First-principles data

MACE-MPA-0 (machine-learned potential) predicts that CuMnP in P4/nmm has a shear modulus (Hill average) of 44.43 GPa and a Young's modulus (Hill average) of 113.7 GPa.
PET-OMAD-S (machine-learned potential) predicts that Hf<sub>2</sub>ZrNbN<sub>4</sub> in Cmmm has a shear modulus (Hill average) of 141.4 GPa, a Young's modulus (Hill average) of 358.7 GPa, a Poisson's ratio (Hill average) of 0.269, a longitudinal speed of sound in a polycrystal of 6.368 km/s, a transverse speed of sound in a polycrystal of 3.582 km/s and an elastic Debye temperature of 529.6 K.